Computed values

formula & symmetry & case & theory & remark & result & measured \\
\hline
TaNbMo₃(11-20) surface & R3m & 4.5 Å thick layer & DFT-PBE & - & surface energy γ 2.65 J/m2 & - \\
In2GaAs2Sb & Imm2 & - & DFT-PBE & - & volume 29.5 Å³ per atom & - \\
NbO & Pm-3m & (110) surface, 16.8 Å film & DFT-PBEsol & - & work function 3.36 eV & - \\
AuCuSn₈(100) surface & C222 & 13.3 Å thick layer & DFT-PBE & - & average nearest-neighbour interatomic distance 2.744 Å; film thickness measured between the outermost atomic centers 12.24 Å; minimum interatomic distance 2.659 Å & - \\
Nb₂CN & R-3m & - & DFT (LDA) & - & lattice constant a 3.113 Å; unit cell dimension c 15.24 Å; crystal density 8.249 g cm⁻³; average nearest-neighbour interatomic distance 2.177 Å; minimum interatomic distance 2.153 Å & - \\
tetragonal WO₃ & P4/ncc & neutral oxygen-site vacancy (V_{O}) (next to 1 W), 32-atom host supercell, W-rich regime & r2SCAN+rVV10 & - & defect formation energy 0.80 eV & - \\
ringwoodite (Mg₂SiO₄) & - & neutral magnesium antisite on the silicon site (Mg_{Si}), 56-atom supercell, elemental reference states & r2SCAN+rVV10 & doubtful & defect formation energy 7.47 eV & - \\
GaAl₄As₅ & Imm2 & neutral aluminum self-interstitial (Alᵢ), 30 atoms per supercell & DFT-PBEsol & - & calculated max. energy gap near E_F 0.513 eV; calculated gap between the highest occupied and lowest unoccupied levels 0.000 eV & - \\
Rb₃KSe₂Br₁₂ & P-4m2 & - & DFT-PBE & - & ΔE_mix vs. Fm-3m K₂SeBr₆ and Fm-3m Rb₂SeBr₆ 0.259 meV per atom & - \\
Ti3GaAl2 & P2/m & - & DFT-PBE & - & ΔH_f -0.43 eV/atom & - \\
Sc5AlN6 & C2/m & In substituting for Sc (site 1 of 3), 1 in 10 & PET-MAD-S 1.6 (machine-learned potential) & - & substitution energy E_sub 4.76 eV & - \\
Ta₂O₅(010) surface & Cmmm & 13.1 Å thick layer & DFT-PBE & - & calculated band gap E_g 0.94 eV & Ta2O5 (phase not stated): band gap 4.0 eV (n-type) \\
LaLuO₂S & P3m1 & with +1.5% equibiaxial strain parallel to (0001) in the ordered crystal's frame & DFT-PBE & - & lattice constant a 4.024 Å; unit cell dimension c 7.902 Å & - \\
Sr₂CaMgF₈ & I4/mmm & - & PBE+D3(BJ) & doubtful: the cell and its end members may not have kept one structure & ΔE_mix vs. P4/mmm SrCaF₄ and P4/mmm SrMgF₄ 3.345 meV per atom & - \\
AlB2-type NbB₂(10-11) surface & P6/mmm & 12.5 Å thick layer & DFT-r2SCAN & - & work function 4.33 eV & NbB2 (P6/mmm): work function 4.07 eV (298 K) \\
B2 ScAg & Pm-3m & - & DFT-PBEsol & - & near-Fermi-level density of states (DOS, window half-width ≈ 0.4 eV) 0.950 states/eV per atom & - \\
Pb4TeSe3 & R3m & - & DFT-r2SCAN & - & volume 31.4 Å³ per atom & - \\
GaB3Sb2P2 & Cmm2 & - & DFT (LDA) & doubtful: the k-mesh, or the interpolation on it, may be too coarse & Debye temperature from elastic constants 519.0 K & - \\
orthorhombic ZnGeN₂(100) surface & - & 13.6 Å thick layer & DFT-PBEsol & - & average nearest-neighbour interatomic distance 1.870 Å; film thickness measured between the outermost atomic centers 12.11 Å; minimum interatomic distance 1.772 Å & - \\
MgNiO2 & R-3m & (11-20) surface, 4.5 Å film & DFT-PBE & doubtful: it includes the strain energy of another functional's geometry & surface energy γ 1.92 J/m2 & - \\
SnSi₆C₇ & R3m & - & PBE+D3 & doubtful: it includes the strain energy of another functional's geometry & ΔH_f 0.00 eV/atom & - \\
AgFeMo₂O₈ & P2 & neutral oxygen-site vacancy (V_{O}) (site 1 of 4), 24 atoms per supercell & DFT-r2SCAN & not the ground state & total magnetization of the cell 8 Bohr magnetons; largest on-site spin moment 3.550 Bohr magnetons & - \\
GeSi₂N₄ & Pm & substitutional aluminum impurity at the germanium site (Al_{Ge}) (site 1 of 2), 1 out of 4 & DFT-PBE & doubtful: the moment doesn't fit the electron count, so bands are partly filled on this k-mesh & total magnetization of the cell 0.701 Bohr magnetons; largest on-site spin moment 0.170 Bohr magnetons & - \\
TlAg₂I₃ & Cmcm & substitutional tellurium impurity at the iodine site (Te_{I}) (2-fold site), 1 out of 12 & DFT-PBEsol & - & total magnetization of the cell 1 Bohr magnetons; largest on-site spin moment 0.248 Bohr magnetons & - \\